DFT results

[r²SCAN+rVV10] Mo(110)/wz-Al0.67Sc0.33N(0001)/Mo(110) heterostructure under short-circuit conditions, 8 cation planes thick, ordered alloy with zigzag chains of the rarer cation, bcc Mo strained to fit the film, single domain, with Ga in place of all the outermost cations at its top interface, polarized toward the top interface, at the interface that the polarization points toward (remark: not checked against measurements): interface distance d from the film's terminal cations to the electrode's first atomic layer = 2.45 Å, rumpling of the electrode's first atomic plane = 0.53 Å, Bader charge per unit area of the electrode half nearer the interface = 0.57 e/nm², mean Bader charge q_Bader of the film's outermost N = -1.69 e, maximum vertical offset Δz of the film's N from its outermost cations (positive toward the electrode) = -0.37 Å
[r²SCAN+rVV10] shorted capacitor of wurtzite Al0.67Sc0.33N (0001) on Pt(111) and under Hf-ended HfN(111), 8 cation planes thick, ordered alloy with zigzag chains of the rarer cation, fcc Pt and rock-salt HfN strained to fit the film, abrupt single-domain model, polarized away from the top interface, at the interface that the polarization points toward (remark: not checked against measurements): interface distance d from the film's terminal cations to the electrode's first atomic layer = 2.41 Å, rumpling of the electrode's first atomic plane = 0.09 Å, Bader charge per unit area of the electrode half nearer the interface = -5.40 e/nm², mean Bader charge q_Bader of the film's outermost N = -2.18 e, maximum vertical offset Δz of the film's N from its outermost cations (positive toward the electrode) = -0.50 Å
[r²SCAN+rVV10] short-circuited IrAl/KNbO3/IrAl (001) heterostructure with Ir-terminated IrAl and with KNbO3 in the tetragonal P4mm phase, 16 cation planes thick, ending in NbO2 below and KO above, CsCl-type IrAl strained to fit the film, abrupt single-domain model, polarized toward the top interface, at the interface that the polarization points toward (remark: not checked against measurements; the electrode is strained by up to 6.1%): interface distance d from the film's terminal cations to the electrode's first atomic layer = 2.56 Å, rumpling of the electrode's first atomic plane = 0.22 Å, Bader charge per unit area of the electrode half nearer the interface = 0.31 e/nm², mean Bader charge q_Bader of the film's outermost O = -1.12 e, maximum vertical offset Δz of the film's O from its outermost cations (positive toward the electrode) = 0.27 Å
[r²SCAN+rVV10] a shorted capacitor of wurtzite ZnO (0001) between W-ended WN(0001) electrodes, 8 cation planes thick, NiAs-type WN strained to fit the film, single domain, at the interface that the polarization points toward (remark: not checked against measurements; an interface reacted; the film reconstructed here): interface distance d from the film's terminal cations to the electrode's first atomic layer = 2.27 Å, rumpling of the electrode's first atomic plane = 0.08 Å, Bader charge per unit area of the electrode half nearer the interface = 3.58 e/nm², mean Bader charge q_Bader of the film's outermost O = -1.19 e, maximum vertical offset Δz of the film's O from its outermost cations (positive toward the electrode) = 1.02 Å